Calculated properties

crystal	space group	theory	highest phonon frequency [cm-1]	mean phonon frequency [cm-1]	Debye temperature of the mean phonon frequency [K]	widest phonon gap [cm-1]	zero point energy [meV/atom]	isochoric specific heat at 298 K [J/(g K)]
V2S3	P-1	r²SCAN	387	242	464	9	45.0	0.556